InGaZnO4 (amorphous), O atom (bonded to 2 In and 2 Zn; 3.35 Å from the defect) at an O vacancy holding one H (charge +1; as H on metal; the missing O was bonded to 1 In, 1 Ga and 1 Zn; nearest metals Ga at 1.8 Å, Zn at 2.1 Å, In at 2.4 Å, Zn at 3.0 Å and Ga at 3.5 Å) by HSE06 on r2SCAN geometries (remark: such values missed their lab check; a learned potential made the glass; includes a lasting rearrangement of the glass) → ¹⁷O quadrupole coupling constant (C_Q) 2.06 MHz